crystal & system & functional & remark & minimum adsorbate–surface Rh–B distance [Å] & minimum adsorbate–surface C–B distance [Å] & minimum adsorbate–surface O–B distance [Å] & longest Rh–C bond in the adsorbed species [Å] & longest C-C bond length in the adsorbate [Å] & longest Rh–O bond in the adsorbed species [Å] \\
\hline
Rh(CH3C(O)CHC(CH2)O)(C2H4)2 adsorbed on Rh(111) precovered with 23.5 B per nm² & 1.57 nm² cell & rev-vdW-DF2 & the surface itself rearranges; the layer rearranges into a lower form than its reference; the search may have missed a lower arrangement of the layer & 2.09 & 1.61 & 1.40 & 2.31 & 1.53 & 2.27 \\